Computed values

Task: estimate the LDA result for Co2 Ru1 Ta1 (P4/mmm) (remark: without LO-TO splitting).
Answer: maximum zone-center phonon frequency (no LO-TO splitting) 246 cm⁻¹